With PET-OMat-S (machine-learned potential), we obtain for MgLa2Cu3Al4 (space group No. 115) (biaxially strained by -3.6% in the (100) plane, cell otherwise fixed) an E_strain of 28.71 meV/atom and a direction-averaged in-plane stress σ_ip (positive for tension) of -6.960 GPa. Calculations on B4P3As (space group No. 160) with HSE (remark: doubtful: it includes the strain energy of another functional's geometry) yield a formation energy per atom of -0.38 eV per atom. Calculations on LiLuCl4 (space group No. 88) (+1.2% isotropic strain within the (100) plane) with optB88-vdW yield a computed energy band gap of 4.52 eV. As measured, unstrained PbO2 (β, P42/mnm) has an optical gap of 1.7 eV. Calculations on PbO2 (space group No. 62) (+1.5% isotropic strain within the (010) plane) with HSE (remark: doubtful) yield a computed energy band gap of 0.46 eV. Calculations on NaAuI6 (space group No. 2) with HSE yield an incompressibility of 5 GPa. With HSE, we obtain for Ag2HgSiSSe3 (space group Cm) a photon energy at which the absorption coefficient reaches 10 μm⁻¹ of 2.602 eV, a reflectivity at 589 nm of 22.15 %, an index of refraction at 589 nm of 2.758, an extinction coefficient at 589 nm of 0.218, an index of refraction at 193 nm of 2.052 and an extinction coefficient at 193 nm of 1.234. Calculations on Gd2Li2In (space group No. 127) with HSE yield a volume per atom of 24.5 Å^3/atom. With vdW-DF2, we obtain for Ga6AlBN4As4 (space group No. 1) (+3% isotropic strain within the (001) plane) a computed energy band gap of 0.00 eV.